Simulation summary

crystal, system, functional, remark, result
interstitial oxygen in amorphous indium gallium zinc oxide (In:Ga:Zn = 1:1:2), "at a site where it rests at charge 0 as a peroxide ion, with O bonded to Ga at 1.93 Å, In at 2.19 Å, and O bonded to In at 2.07 Å, Zn at 2.20 Å, Fermi level at the conduction band minimum, against ½O2", HSE06 (relaxed in HSE06), "a learned potential made the glass; not checked against measurements, and a related check on crystals missed; one site in one model", formation energy (charge 0) 1.14 eV; formation energy (charge -1) 0.42 eV; formation energy (charge -2) -0.78 eV
CHCHCHCCH adsorbed on Ru(10-11), -, optB88-vdW//rev-vdW-DF2, the same calculation in rev-vdW-DF2 missed its lab check, formation energy (against CH4(g) and H2(g)) 3.74 eV
interstitial O in amorphous In-Ga-O with an In/Ga atomic ratio of 1/5, "site geometry at q = 0: peroxide, O(1)–Ga 1.91, 2.07 Å, O(2)–Ga 1.98, 2.29 Å, EF = EC, ½O₂ reference", r2SCAN meta-GGA, "a learned potential made the glass; not checked against measurements, and a related check on crystals missed; one site in one model", formation energy (charge 0) 1.04 eV; formation energy (charge -2) -0.85 eV
H adatom on acetylacetonate-covered Rh(111) (1.9 ligands nm⁻²), "1.57 nm² cell, acac: acetylacetonate", RPBE//rev-vdW-DF2, the same calculation in rev-vdW-DF2 missed its lab check on clean surfaces, formation energy (against H2(g)) -0.30 eV
SiH2N(C(CH3)(NCH(CH3)2))(CH(CH3)2) adsorbed on Si-terminated CoSi2(111), -, r²SCAN+rVV10//rev-vdW-DF2, the same calculation in rev-vdW-DF2 missed its lab check, "formation energy (against CH4(g), NH3(g), SiH4(g) and H2(g)) 5.01 eV"
cyclo[C(C)CCHCHCH] adsorbed on Ir(211), -, optB88-vdW//rev-vdW-DF2, the same calculation in rev-vdW-DF2 missed its lab check, formation energy (against CH4(g) and H2(g)) 5.90 eV
single N-for-O substitution in amorphous-phase In₂O₃, "site: O, original bonds: In 2.12/2.15/2.17/2.47 Å, Fermi level: CBM, reference states: ½N₂ and ½O₂", HISS, "a learned potential made the glass; not checked against measurements, and a related check on crystals missed; one site in one model", formation energy (charge -1) 3.92 eV
SiCl₃ on (110)-oriented tetragonal MoSi₂ with a mixed Mo/Si terminating layer, -, r²SCAN+rVV10//rev-vdW-DF2, the same calculation in rev-vdW-DF2 missed its lab check, "formation energy (against HCl(g), SiH4(g) and H2(g)) -3.94 eV"